Calculated properties

Within PBEsol, the Ag impurity on the (111) surface of Cu (space group Fm-3m) (surface: unreconstructed (557), step type: A, terrace width: 12.4 Å, step length per Ag: 7.6 Å, substitution site: step-foot Cu (top layer)) is found to have a Δz above the unrelaxed step-edge atoms of -1.81 Å, a lateral offset from the unrelaxed step edge toward the lower terrace of 1.55 Å and a nearest Ag–Cu separation of 2.54 Å.